The recoil ejection of CH from the surface of diamond(100)-(2×1), with one H on each dimer atom (T = 0 K, supercell area 1.01 nm², outward normal recoil of the whole CH species, with its C atom 1.01 Å deeper than the topmost atom and 3 C–C bonds to the surface) was studied in r2SCAN molecular dynamics (remark: not checked against measurements), where its outward kinetic energy left to the CH once it has escaped (estimated after a recoil of 15.74 eV) equals 0.44 eV.